Simulation summary

crystal, symmetry, system, method, substitution energy E_sub [eV]
TaIr, "Pmma, no. 51", "tungsten incorporated on the tantalum sublattice (W_Ta) (site 1 of 2), 1 in 12", PBEsol, 0.57